DFT results

With BEEF-vdW on rev-vdW-DF2 geometries, we obtain for an ordered monolayer of the phosphonic acid C7H9O3P (R-PO(OH)2 → RPO3H* + ½ H2, R = benzyl) on clean Ag(111) (4.63 molecules per nm², 2 per cell) (remark: this kind of calculation missed its lab check; such changes were mostly too negative) a Φ_coated − Φ_uncoated of 0.12 eV.
Calculations on an ordered monolayer of the alcohol C18H38O (R-OH → RO* + ½ H2, R = octadecyl) on clean Al(111) (4.84 molecules per nm², 1 per cell) with BEEF-vdW on rev-vdW-DF2 geometries (remark: this kind of calculation missed its lab check; such changes were mostly too negative; a thicker slab binds a little more weakly) yield a Φ_coated − Φ_uncoated of -1.64 eV.